Computed values

## Si3CSn2 (Cm, monoclinic), neutral V_C, 36 atoms/cell
MS-B86bl results
density of states within about 0.4 eV of the Fermi level: 0.146 states/eV per atom

## AuAl (Pnma, orthorhombic), Ga_Au, 12.5% Ga-doped
GGA-PBEsol results
remark: doubtful: the cells may differ in a second way, such as a distortion that only some of them made, so their differences needn't come from the stated change
density of states within about 0.4 eV of the Fermi level: 0.249 states/eV per atom

## CaCuIn (P31m, trigonal)
GGA-PBEsol results
density of states within about 0.4 eV of the Fermi level: 0.567 states/eV per atom

## Ta3Mo (Fm-3m, cubic), neutral V_Ta (next to 4 Mo and 4 Ta), 32 atoms/cell
r²SCAN results
density of states within about 0.4 eV of the Fermi level: 0.977 states/eV per atom

## NbPd4 (I4/m), neutral Nb vacancy, 40-atom cell
r²SCAN+SOC results
density of states within about 0.4 eV of the Fermi level: 0.726 states/eV per atom

## Cr3Si-type Mo3Sn, La_Mo, 4.17% La-doped
HSEsol results
density of states within about 0.4 eV of the Fermi level: 0.446 states/eV per atom

## La2PdSi3 (Fmmm, orthorhombic), Y_La (next to 4 Pd and 8 Si), 1-in-8 replacement
SCAN+rVV10 results
density of states within about 0.4 eV of the Fermi level: 0.411 states/eV per atom

## Heusler Co2FeSi, Pt_Si, 1-in-8 replacement
BEEF-vdW results
density of states within about 0.4 eV of the Fermi level: 0.795 states/eV per atom
spin polarisation near the Fermi level: -50.67 %
net spin moment of the cell: 43.28 μB
largest spin moment on one atom: 2.852 μB

## W3Si5C8 (Cm, monoclinic), Ga_Si (site 5 of 5), 1-in-10 replacement
GGA-PBEsol results
density of states within about 0.4 eV of the Fermi level: 0.238 states/eV per atom

## HfTaW2Si2 (Fmm2, orthorhombic), neutral Ta_W, 36 atoms/cell
DFT-LDA results
density of states within about 0.4 eV of the Fermi level: 0.666 states/eV per atom

## TiTaAl2 (P4/mmm, tetragonal)
HSE results
density of states within about 0.4 eV of the Fermi level: 0.445 states/eV per atom

## SrMg6Ga2 (P4/mmm, tetragonal), Al_Mg (site 1 of 3), 1-in-24 replacement
PBEsol+D3(BJ) results
density of states within about 0.4 eV of the Fermi level: 0.400 states/eV per atom